Within r2SCAN+rVV10, a Si2N2O(110)/Ru(0001) junction (remark: an idealized interface; this method failed its lab check) is found to have an inverse areal capacitance of the interface with ions held fixed of -2.0 m²/F and an interface contribution to EOT (frozen ions) of -0.7 Å.
Within r2SCAN+rVV10, a CaZrO3(001)/NiAl(110) junction (remark: an idealized interface; this method failed its lab check) is found to have an inverse areal capacitance of the interface with ions held fixed of 0.9 m²/F and an interface contribution to EOT (frozen ions) of 0.3 Å.
Within r2SCAN+rVV10, a TiO2(112) (I41/amd)/1L WS2 junction (remark: carriers leaked into the film; an idealized interface; this method failed its lab check) is found to have an inverse areal capacitance of the interface with ions held fixed of 14.6 m²/F and an interface contribution to EOT (frozen ions) of 5.0 Å.
Within r2SCAN+rVV10, a triclinic HfZrO4(001)/Rh(100) junction (remark: an idealized interface; this method failed its lab check) is found to have an inverse areal capacitance of the interface with ions held fixed of 0.0 m²/F and an interface contribution to EOT (frozen ions) of 0.0 Å.
F-43m BN(110) on Fm-3m Ag(110) was studied in r2SCAN+rVV10 (remark: an idealized interface; this method failed its lab check), where its inverse areal capacitance of the interface with ions held fixed equals -1.0 m²/F and its interface contribution to EOT (frozen ions) equals -0.3 Å.
Within r2SCAN+rVV10, a LaOBr(001)/WN(10-10) junction (remark: an idealized interface; this method failed its lab check) is found to have an inverse areal capacitance of the interface with ions held fixed of 7.2 m²/F and an interface contribution to EOT (frozen ions) of 2.5 Å.
Within r2SCAN+rVV10, an YF3(010)/TiC(100) junction (remark: an idealized interface; this method failed its lab check) is found to have an inverse areal capacitance of the interface with ions held fixed of 4.3 m²/F and an interface contribution to EOT (frozen ions) of 1.5 Å.
Within r2SCAN+rVV10, Pm-3m BaZrO3(100), distorted by relaxation, on Fm-3m Pd(100) (remark: an idealized interface; this method failed its lab check) is found to have an inverse areal capacitance of the interface with ions held fixed of -1.8 m²/F and an interface contribution to EOT (frozen ions) of -0.6 Å.